## RuHf₂N₃ (space group I4/mmm, No. 139)
PBE results
formation energy: -1.08 eV/atom

## Cd6SSe5 (space group P3m1)
PBE results
volume: 29.3 Å³/atom

## Ni₉BaSb₅ (space group P6₃/mmc, No. 194)
PBE results
volume: 17.5 Å³/atom

## ordered InSe₀.₅S₀.₅ (space group R3m, No. 160)
r2SCAN+D3(BJ) results
formation energy: -0.70 eV/atom

## TlRbBr₄ (space group P2₁/c, No. 14)
WC results
remark: doubtful: it includes the strain energy of another functional's geometry
formation energy: -1.01 eV/atom

## FeNiTl₂F₇ (space group Imma, No. 74)
PBE+U results
largest spin moment on one atom: 4.410 μB

## PtNiGe (space group Pm), +1.6% biaxial strain in the (010) plane, other dimensions held
PBE results
mean distance to the nearest neighbour: 2.420 Å
shortest distance from Ge to its first shell of neighbours: 2.331 Å
longest distance from Ge to its first shell of neighbours: 2.963 Å

## ordered Ge₀.₈₇₅Sn₀.₁₂₅S₀.₅Se₀.₅ (space group Cmmm, No. 65)
MACE-MPA-0 (machine-learned potential) results
volume: 22.2 Å³/atom